Simulation summary

Calculations on triclinic BeNbBr<sub>6</sub> (beryllium niobium bromide) [P1, #1] with r2SCAN+rVV10 yield a mass density of 4.49 g/cm³, an energy above the lowest-energy combination of other phases of 88 meV per atom and an atomization energy per atom of 3.44 eV per atom. Calculations on orthorhombic Rb<sub>2</sub>LiCuCl<sub>6</sub> (rubidium lithium copper chloride) [Pnnm, #58] with r2SCAN+rVV10 yield a heat of formation of -1.6 eV per atom. With PBE, we obtain for rhombohedral Ba<sub>3</sub>Dy<sub>4</sub>O<sub>9</sub> (barium dysprosium oxide) [R32, #155] a mass density of 7.20 g/cm³ and an energy above the lowest-energy combination of other phases of 15 meV per atom. Calculations on hexagonal MnS (manganese sulfide) [P6<sub>3</sub>/mmc, #194] with HSE06 yield a magnetic moment of 0.0 μB per atom. Calculations on monoclinic Cl2 Nb1 Se2 [C2/m, #12] with r2SCAN+rVV10 yield a calculated minimum vertical gap of the isolated monolayer minus its band gap of 0.00 eV, a monolayer ionization potential of 5.53 eV, a vacuum level offset ΔE<sub>vac</sub> between the two sides of an isolated layer of 0.00 eV, a calculated bandgap difference ΔE<sub>g</sub> (isolated layer minus bulk crystal) of 0.54 eV and an isolated-layer net areal moment density m/A of 0 μB per nm². With r²SCAN, we obtain for orthorhombic BaPdS<sub>2</sub> (barium palladium sulfide) [Cmcm, #63] a cell volume per atom of 26 Å³/atom. Calculations on orthorhombic As1 Rh1 S1 [Pmn2<sub>1</sub>, #31] with r²SCAN yield a heat of formation of -0.7 eV per atom. Calculations on monoclinic CrReO<sub>4</sub> (chromium rhenium oxide) [C2/m, #12] with PBE yield a mass density of 8.05 g/cm³, an energy above the lowest-energy combination of other phases of 9 meV per atom, an atomization energy per atom of 5.82 eV per atom and a Fermi-level density of states of 0.35 per eV per atom. With r²SCAN, we obtain for cubic NaCaFeH<sub>6</sub> (sodium calcium iron hydride) [F-43m, #216] a magnetic moment of 0.0 μB per atom. Calculations on orthorhombic TaOs<sub>2</sub>B (tantalum osmium boride) [Cmcm, #63] with PBE yield a heat of formation of -0.3 eV per atom. With HSE06, we obtain for trigonal Cs1 I1 O6 Sn1 [P312, #149] a calculated smallest valence-to-conduction band separation at the same k-point of 4.37 eV. Calculations on NaCl-type ScC with PBE yield a calculated bandgap energy of 0.0 eV. In experiments on it, the band gap is 0 eV (a metal, no gap). Calculations on triclinic OsCdP<sub>8</sub> (osmium cadmium phosphide) [P-1, #2] with PBE yield a heat of formation of -0.2 eV per atom. With HSE06, we obtain for cubic CdHfF<sub>6</sub> (cadmium hafnium fluoride) [Fm-3m, #225] a cell volume per atom of 19 Å³/atom. Calculations on Sc3TlC [Pm-3m] with PBE yield a heat of formation of -0.6 eV per atom. Calculations on rhombohedral Fe<sub>8</sub>Sb (iron antimonide) [R-3, #148] with r²SCAN yield a magnetic moment of 2.3 μB per atom.